Computed values

| Formula | Symmetry | Case | Theory | Result | experimental value |
|---|---|---|---|---|---|
| Hf$_{2}$CN (11$\bar{2}$0) surface | R$\bar{3}$m | 4.8-Å-thick slab | PBE | density of electronic states g(E) within roughly 0.2 eV on either side of the Fermi level 0.441 states/eV per atom | - |
| galena (lead sulphide) | Fm$\bar{3}$m | (001) slab, 18.0-Å-thick slab | HSE06 | calculated E$_{g}$^dir 1.694 eV | bulk PbS (rocksalt, Fm-3m): smallest direct gap = 0.41 eV (300 K, direct) |